Calculated properties

r2SCAN run on Mo₂HfN₃ (P6₃/mmc), under biaxial strain of +2% in the (112̄0) plane finished: lattice parameter c = 17.55 Å, density ρ = 10.53 g/cm³, mean nearest-neighbor separation = 2.223 Å, shortest center-to-vertex distance in the Hf coordination polyhedron = 2.266 Å, distance from hafnium to the furthest atom in its first coordination sphere = 2.279 Å, out-of-plane strain ε_⊥ for the (112̄0) orientation = -1.386 %
PBE run on ordered MnGa₀.₅Al₀.₅ (Pmmm), NSP calculation (remark: doubtful) finished: lattice parameter c = 5.783 Å
PBEsol run on RhCo (P-6m2), -2.4% biaxial strain in the (10-10) plane finished: lattice parameter c = 4.038 Å, density ρ = 11.27 g/cm³, mean nearest-neighbor separation = 2.520 Å, shortest center-to-vertex distance in the Rh coordination polyhedron = 2.520 Å, distance from rhodium to the furthest atom in its first coordination sphere = 2.640 Å, out-of-plane strain ε_⊥ for the (101̄0) orientation = 1.811 %
PBEsol run on ordered W₀.₇₅Mo₀.₂₅O₃ (I4mm), under biaxial strain of +0.75% in the (100) plane finished: lattice parameter c = 7.936 Å, density ρ = 6.166 g/cm³, mean nearest-neighbor separation = 1.828 Å, shortest center-to-vertex distance in the Mo coordination polyhedron = 1.732 Å, distance from molybdenum to the furthest atom in its first coordination sphere = 1.910 Å, out-of-plane strain ε_⊥ for the (100) orientation = -0.114 %